[r2SCAN+rVV10//rev-vdW-DF2] the reaction CF3C(O)CCO* → CC(CF3)O* + CO* on Rh(100) (remark: not checked against measurements): reaction energy with each species adsorbed separately = -0.74 eV
[rev-vdW-DF2] the reaction OCCH2CC(O)O* → CH2CC(O)O* + CO* on Ir(100) (remark: not checked against measurements): reaction energy with each species adsorbed separately = -0.79 eV